Formula, System, Method, Remark, Initial-state O 1s core-level binding energy shift relative to the O average in the defect-free film [eV], "O 1s binding energy shift in the initial-state approximation, relative to the same atom without the defect [eV]"
amorphous In-Ga-Zn oxide (In:Ga:Zn = 1:1:4), "O atom (bonded to 1 Ga and 2 Zn; to 1 Ga and 3 Zn without the defect; 3.72 Å from the defect) at an O vacancy (charge 0; the missing O was bonded to 4 Zn; nearest metals Zn at 1.6 Å, Zn at 1.9 Å, Zn at 1.9 Å, Zn at 3.0 Å and In at 3.6 Å)", DFT-r2SCAN, not checked against measurements; a learned potential made the glass; with the core hole its sign may differ, -0.43, -0.25
amorphous In-Ga oxide (In:Ga = 1:1), "O atom (bonded to 2 In and 1 Ga; 3.47 Å from the defect) at interstitial H (charge +1; as a hydroxyl; nearest metals In at 2.5 Å, Ga at 2.5 Å, Ga at 2.7 Å, Ga at 3.1 Å and Ga at 3.1 Å)", DFT-r2SCAN, "not checked against measurements; a learned potential made the glass; includes a lasting rearrangement of the glass; without the cell's charged background, about 0.2 eV higher per unit of positive charge; with the core hole its sign may differ", 0.47, 0.43
"amorphous multicomponent oxide with In, Ga and Zn cations in a mole ratio of 1:4:1", "O atom (neighbours Ga at 1.91 Å (which has 4 O), Zn at 2.06 Å (3 O), Ga at 2.08 Å (5 O), In at 2.16 Å (5 O); 2.48 Å from the defect) at interstitial H (charge -1; as H on metal; nearest metals Zn at 1.6 Å, Ga at 1.8 Å, Ga at 2.4 Å, Ga at 2.8 Å and Ga at 2.9 Å)", DFT-r2SCAN, "not checked against measurements; a learned potential made the glass; usually not the lowest form at this charge; includes a lasting rearrangement of the glass; without the cell's charged background, about 0.2 eV higher per unit of positive charge; with the core hole its sign may differ", 0.12, -0.63
"amorphous multicomponent oxide with In, Ga and Zn cations in a mole ratio of 3:1:2", "O atom (bonded to 4 In; 2.95 Å from the defect) at an O vacancy (charge +2; the missing O was bonded to 2 In, 1 Ga and 1 Zn; nearest metals In at 2.0 Å, Ga at 2.1 Å, In at 2.6 Å, Zn at 2.8 Å and Zn at 3.2 Å)", DFT-r2SCAN, "not checked against measurements; a learned potential made the glass; includes a lasting rearrangement of the glass; without the cell's charged background, about 0.2 eV higher per unit of positive charge; with the core hole its sign may differ", 0.28, 0.31
a-InGaZnO₄, "O atom (bonded to 2 In, 1 Ga and 1 Zn; 2.57 Å from the defect) at an O vacancy (charge +2; the missing O was bonded to 3 In; nearest metals In at 2.1 Å, In at 2.2 Å, In at 2.4 Å, Ga at 3.2 Å and In at 3.3 Å)", DFT-r2SCAN, "not checked against measurements; a learned potential made the glass; without the cell's charged background, about 0.2 eV higher per unit of positive charge; with the core hole its sign may differ", 1.02, 0.90
a-InGaO (In:Ga = 2:1), "O atom (bonded to 2 In and 1 Ga; 2.69 Å from the defect) at an O vacancy holding two H (charge +2; as one H on metal and a hydroxyl; the missing O was bonded to 4 In; nearest metals In at 2.1 Å, In at 2.2 Å, In at 2.5 Å, In at 2.6 Å and Ga at 3.6 Å)", DFT-r2SCAN, "not checked against measurements; a learned potential made the glass; without the cell's charged background, about 0.2 eV higher per unit of positive charge; with the core hole its sign may differ", 0.19, 0.50
amorphous In-Zn oxide (In:Zn = 1:1), "O atom (bonded to 3 In; 3.48 Å from the defect) at interstitial H (charge +1; as a hydroxyl; nearest metals In at 2.6 Å, In at 2.7 Å, In at 2.8 Å, Zn at 3.0 Å and In at 3.1 Å)", DFT-r2SCAN, "not checked against measurements; a learned potential made the glass; without the cell's charged background, about 0.2 eV higher per unit of positive charge; with the core hole its sign may differ", -0.37, 0.09
"amorphous multicomponent oxide with In, Ga and Zn cations in a mole ratio of 3:1:1", "O atom (bonded to 2 In, 1 Ga and 1 Zn; 2.35 Å from the defect) at an O vacancy holding one H (charge -1; as H on metal; the missing O was bonded to 3 In and 1 Ga; nearest metals Ga at 1.6 Å, In at 1.8 Å, In at 2.3 Å, In at 2.7 Å and In at 3.4 Å)", DFT-r2SCAN, "not checked against measurements; a learned potential made the glass; metals trap two of the electrons, and in HSE06 such forms are almost never as stable as charge +1; without the cell's charged background, about 0.2 eV higher per unit of positive charge; with the core hole its sign may differ", 0.57, 0.40
amorphous In-Ga-Zn oxide (In:Ga:Zn = 1:2:1), "O atom (bonded to 1 In, 2 Ga and 1 Zn; 2.98 Å from the defect) at interstitial H (charge +1; as a hydroxyl; nearest metals Ga at 2.4 Å, Ga at 2.5 Å, Zn at 2.9 Å, In at 3.1 Å and Ga at 3.2 Å)", DFT-r2SCAN, "not checked against measurements; a learned potential made the glass; without the cell's charged background, about 0.2 eV higher per unit of positive charge; with the core hole its sign may differ", 0.04, 0.14
"amorphous multicomponent oxide with In, Ga and Zn cations in a mole ratio of 5:1:6", "O atom (bonded to 1 In, 1 Ga and 1 Zn; to 2 In, 1 Ga and 1 Zn without the defect; 3.28 Å from the defect) at an O vacancy with one H 3.3 Å away (charge -1; as H on metal; the missing O was bonded to 2 In and 2 Zn; the metals nearest to the vacant site are In at 1.6 Å, Zn at 1.8 Å, Zn at 2.0 Å, Zn at 2.3 Å and Zn at 3.6 Å)", DFT-r2SCAN, "not checked against measurements; a learned potential made the glass; it may ionize in a larger cell; metals trap two of the electrons, and in HSE06 such forms are almost never as stable as charge +1; without the cell's charged background, about 0.2 eV higher per unit of positive charge; with the core hole its sign may differ", -0.38, -0.49
a-GaZnO (Ga:Zn = 2:1), "O atom (bonded to 2 Ga and 1 Zn; 2.79 Å from the defect) at an O vacancy holding one H (charge -1; as H on metal; the missing O was bonded to 2 Ga and 2 Zn; nearest metals Ga at 1.6 Å, Ga at 2.1 Å, Zn at 2.4 Å, Zn at 3.3 Å and Zn at 3.4 Å)", DFT-r2SCAN, "not checked against measurements; a learned potential made the glass; metals trap two of the electrons; includes a lasting rearrangement of the glass; without the cell's charged background, about 0.2 eV higher per unit of positive charge; with the core hole its sign may differ", 0.26, 0.00
"amorphous multicomponent oxide with In, Ga and Zn cations in a mole ratio of 2:1:2", "O atom (bonded to 1 In and 3 Zn; 3.51 Å from the defect) at an O vacancy holding one H (charge +1; as H on metal; the missing O was bonded to 1 In, 1 Ga and 1 Zn; nearest metals Ga at 1.9 Å, Zn at 2.2 Å, Zn at 2.7 Å, In at 3.0 Å and Ga at 3.7 Å)", DFT-r2SCAN, "not checked against measurements; a learned potential made the glass; without the cell's charged background, about 0.2 eV higher per unit of positive charge; with the core hole its sign may differ", 0.18, 0.07